compound; space group; case; method; remark; spin population summed over all Ga atoms [electrons]; spin population summed over all In atoms [electrons]; spin population summed over all O atoms [electrons]; spin population summed over all Zn atoms [electrons]
ZnGaInO4; P2/m, No. 10; v_{Ga}, ordered Ga/Zn rows, net charge -2, S = 1/2 spin state, roughly Cs-symmetric; PBEsol on HSE06 geometries; "this charge is never the stable one; a lower, rearranged state exists; the state is in doubt"; -0.01; 0.00; 0.93; 0.07